First-principles data

Within PBEsol, Pb3Ge3Si2 (Pmm2) is found to have a formation energy of 0.30 eV atom⁻¹.
LuAlO3 (LuAP) (P2_1/m) was studied in r2SCAN, where its formation energy equals -3.56 eV atom⁻¹.
Within LDA, BaGeTe2 (R-3m) is found to have a formation energy of -0.82 eV atom⁻¹.
Within MACE-MPA-0+D3(BJ) (machine-learned potential), P3S3O2 (I4/mmm) is found to have a formation energy of -0.19 eV atom⁻¹.
Within HSE06, Ta2WMo2 (I4mm) (remark: doubtful: it includes the strain energy of another functional's geometry) is found to have a formation energy of -0.19 eV atom⁻¹.
Within HSE06, In3BAsSb3 (Pm) is found to have a formation energy of 0.10 eV atom⁻¹.
ScBr2I (Cmcm) was studied in r2SCAN, where its formation energy equals -1.85 eV atom⁻¹.
Within HSE06, Sc2ZnC (P6_3/mmc) is found to have a formation energy of -0.46 eV atom⁻¹.
Sc2GaAl3 (R-3m) was studied in r2SCAN, where its formation energy equals -0.57 eV atom⁻¹.
Within HSE06, RuPt2Zn (I-4m2) is found to have a formation energy of -0.16 eV atom⁻¹.
TiMo2V (F-43m) was studied in PBEsol, where its formation energy equals -0.08 eV atom⁻¹.
Within PET-OMAD-S (machine-learned potential), CdGaAsS (R3m) is found to have a formation energy of -0.47 eV atom⁻¹.
D019 WIr3 was studied in OFR2 (remark: doubtful: it includes the strain energy of another functional's geometry), where its formation energy equals -0.35 eV atom⁻¹.
AuZrAsO5 (C2/c) was studied in SevenNet-0 (machine-learned potential), where its formation energy equals -1.71 eV atom⁻¹.
ScAs3Se4Te2 (Cm) was studied in r2SCAN+D3(BJ), where its formation energy equals -0.48 eV atom⁻¹.
Within HSE06, Y2Rh4AlGa3 (Amm2) is found to have a formation energy of -1.03 eV atom⁻¹.
Cu4Ge2SeSTe4 (Cm) was studied in HSE06, where its formation energy equals -0.21 eV atom⁻¹.
Pd3Au3Cu3In2Sn (P-1) was studied in LDA (remark: doubtful: it includes the strain energy of another functional's geometry), where its formation energy equals -0.25 eV atom⁻¹.
Within r2SCAN, AgNaSn2I6 (R3) is found to have a formation energy of -0.79 eV atom⁻¹.
InGaAl2Sb4 (Cm) was studied in mBEEF, where its formation energy equals -0.23 eV atom⁻¹.
Al2GaPO7 (Cm) was studied in PBEsol, where its formation energy equals -2.59 eV atom⁻¹.
Within LDA, Rb2V2Br5Cl (Amm2) (remark: not the ground state; doubtful: it includes the strain energy of another functional's geometry) is found to have a formation energy of -1.52 eV atom⁻¹.
Within r2SCAN, HfSn3Zr4P2 (Fmmm) is found to have a formation energy of 0.17 eV atom⁻¹.
K2Li2TiSe4 (C222) was studied in PBEsol, where its formation energy equals -1.25 eV atom⁻¹.